Simulation summary

Task: estimate the r2SCAN meta-GGA result for yttrium selenite (Y2(SeO3)3) [P-1, No. 2].
Answer: elastic constant (C45) -0.6 GPa, elastic constant (C46) -1.4 GPa and elastic constant (C56) -2.6 GPa

Task: estimate the r2SCAN meta-GGA result for LaAg2F6 [C2/m] (remark: elastically unstable).
Answer: elastic constant (C46) 4.4 GPa

Q: What does r2SCAN meta-GGA give for Pd2Co [C2/m, No. 12]?
A: The elastic constant (C11) is 243 GPa, the elastic constant (C12) is 130 GPa, the elastic constant (C13) is 146 GPa, the elastic constant (C22) is 269 GPa, the elastic constant (C23) is 145 GPa and the elastic constant (C33) is 235 GPa.

Task: estimate the r2SCAN meta-GGA result for PdLaF6 [P-1, No. 2].
Answer: elastic constant (C11) 137 GPa, elastic constant (C12) 38.1 GPa, elastic constant (C13) 42.4 GPa, elastic constant (C22) 67.2 GPa, elastic constant (C23) 41.1 GPa and elastic constant (C33) 95.4 GPa

Q: What does r2SCAN meta-GGA give for NbScC [Pmmn, No. 59]?
A: The elastic constant (C44) is 90.7 GPa, the elastic constant (C55) is 40.5 GPa and the elastic constant (C66) is 118 GPa.

Task: estimate the r2SCAN meta-GGA result for CuDy2Ge4O12 [P-1, No. 2].
Answer: elastic constant (C44) 45.0 GPa, elastic constant (C55) 56.8 GPa, elastic constant (C66) 48.8 GPa, elastic constant (C14) -10.8 GPa, elastic constant (C15) -2.3 GPa and elastic constant (C16) -13.7 GPa

Q: What does r2SCAN+rVV10 give for MgLa3O [Pm-3m, No. 221]?
A: The elastic constant (C11) is 108 GPa, the elastic constant (C12) is 36.7 GPa and the elastic constant (C44) is 34.4 GPa.

Q: What does r2SCAN meta-GGA give for ScYLa2S4 [P2/m, No. 10]?
A: The elastic constant (C11) is 150 GPa, the elastic constant (C12) is 42.8 GPa, the elastic constant (C13) is 78.0 GPa, the elastic constant (C22) is 149 GPa, the elastic constant (C23) is 77.7 GPa and the elastic constant (C33) is 126 GPa.

Task: estimate the r2SCAN+rVV10 result for Sc2Ba3O5Br2 [I4/mmm, No. 139].
Answer: elastic constant (C11) 148 GPa, elastic constant (C12) 78.1 GPa, elastic constant (C13) 37.6 GPa, elastic constant (C33) 68.9 GPa, elastic constant (C44) 35.7 GPa and elastic constant (C66) 82.6 GPa

Task: estimate the r2SCAN meta-GGA result for GaZn5Sr2 [Cmcm, No. 63].
Answer: elastic constant (C11) 83.3 GPa, elastic constant (C12) 28.8 GPa, elastic constant (C13) 38.7 GPa, elastic constant (C22) 78.5 GPa, elastic constant (C23) 28.5 GPa and elastic constant (C33) 96.3 GPa

Q: What does r2SCAN meta-GGA give for NbLaSr2O6 [C2/m, No. 12]?
A: The elastic constant (C11) is 226 GPa, the elastic constant (C12) is 62.2 GPa, the elastic constant (C13) is 103 GPa, the elastic constant (C22) is 202 GPa, the elastic constant (C23) is 112 GPa and the elastic constant (C33) is 221 GPa.

Task: estimate the r2SCAN meta-GGA result for BiInHf6 [Pm-3, No. 200].
Answer: elastic constant (C11) 221 GPa, elastic constant (C12) 55.5 GPa and elastic constant (C44) 15.8 GPa

Q: What does r2SCAN meta-GGA give for PtSrBaO3 [C2/m, No. 12]?
A: The elastic constant (C46) is 4.1 GPa.

Q: What does r2SCAN meta-GGA give for Ir2RhW2B5 [Imm2, No. 44]?
A: The elastic constant (C11) is 609 GPa, the elastic constant (C12) is 156 GPa, the elastic constant (C13) is 150 GPa, the elastic constant (C22) is 640 GPa, the elastic constant (C23) is 219 GPa and the elastic constant (C33) is 512 GPa.

Task: estimate the r2SCAN+rVV10 result for Ac2NCl3 [Ibam].
Answer: elastic constant (C44) 10.2 GPa, elastic constant (C55) 10.4 GPa and elastic constant (C66) 21.5 GPa

Q: What does r2SCAN meta-GGA give for Pd2Cu2AgAu2 [C2/m]?
A: The elastic constant (C11) is 220 GPa, the elastic constant (C12) is 128 GPa, the elastic constant (C13) is 117 GPa, the elastic constant (C22) is 195 GPa, the elastic constant (C23) is 146 GPa and the elastic constant (C33) is 200 GPa.